Computed values

α-cristobalite SiO2(101) slab terminated by 4.9 single Si–OH groups per nm² of surface, etch step (*O)2SiF2 + PF5(g) → (*O)SiF3 + *OPF4 (PF5 breaking the Si-O back bond; once the site has reacted with 1 HF), lateral cell size: 1.63 nm² by r2SCAN+rVV10 (remark: charges from the smooth valence density) => q_Bader(TS) summed over the atoms from the gas -0.13 e, total Bader charge of the gas-derived atoms in the adsorbed product state -0.13 e